When W on Pb's site in Pb2ZrTiO6 (R3m) (on the 3a site with 9 O neighbours at a mean 2.77 Å) is calculated with DD-RSH-CAM, the minimum W–O interatomic distance in charge state +4 is 1.68 Å, the distance of the W atom from the lattice site, charge +4 is 1.08 Å, the minimum W–O interatomic distance in charge state +3 is 1.74 Å, the distance of the W atom from the lattice site, charge +3 is 0.99 Å, the minimum W–O interatomic distance in charge state +2 is 1.96 Å and the distance of the W atom from the lattice site, charge +2 is 0.83 Å. We ran DD-RSH-CAM on tungsten on the hafnium site in HfO$_4$Zr (P-1) (an ordered alloy) and found that its minimum W–O interatomic distance in charge state -1 is 2.04 Å, its distance of the W atom from the lattice site, charge -1 is 0.10 Å, its minimum W–O interatomic distance in charge state -2 is 2.12 Å and its distance of the W atom from the lattice site, charge -2 is 0.17 Å.